First-principles data

atomic H adsorbed on Mo(110) precovered with 1.1 PhMe per nm², A = 1.75 nm² | r²SCAN+rVV10//rev-vdW-DF2 (remark: the same calculation in rev-vdW-DF2 missed its lab check on clean surfaces; the clean surface's cell may differ in width) | ΔE_ads relative to the clean surface (positive = weaker adsorption) -0.01 eV